Computed values

clean Ru(10$\bar{1}$0) surface, reaction [C6H6N]* + MoCl5 → Cl* + [C6H6N]MoCl4* at a full inhibitor layer of aniline (bound by aniline → C6H6N* + ½ H2; 3.3 per nm²), 0.92 nm² cell; r2SCAN+rVV10 (remark: its electronic state is in doubt; r2SCAN+rVV10's magnetism here may be an artefact); transition-state Bader charge of the reacting Ru atom 0.28 e; transition-state Bader charge of the reacting N atom -1.19 e; transition-state Bader charge of the reacting Mo atom 1.87 e; transition-state Bader charge of the reacting Cl atom -0.57 e